Simulation summary

compound, space group, theory, average DOS within approximately ±0.2 eV of the Fermi level [states/eV per atom]
Sb3AgSn, Cm, GGA-PBEsol, 0.488